crystal, symmetry, system, theory, remark, highest zone-center phonon [cm⁻¹]
Cs3RbCu2P2, "Pm, no. 6", -, DFT-r2SCAN, without LO-TO splitting, 340
Sr2CuO3, Immm, "+2% biaxial strain in the (010) plane, other dimensions held", DFT-r2SCAN, without LO-TO splitting, 520